First-principles data

## chalcopyrite-type CuPN2
r²SCAN+rVV10 results
formation energy: -0.33 eV/atom

## xenotime-type ScPO4
DFT (r2SCAN) results
formation energy: -3.17 eV/atom